DFT results

At the DFT-r2SCAN level, ScAu2In [Fm-3m] shows a unscreened plasma energy of free electrons of 6.13 eV, a lowest plasmon of 11.87 eV, a plasmonic quality −ε1/ε2 at 633 nm of 0.66, a sunlight absorbed by an opaque piece of 35 %, a daylight through a 10 nm film of 32 % and a mean interband ε2 from 800 to 2500 nm of 30.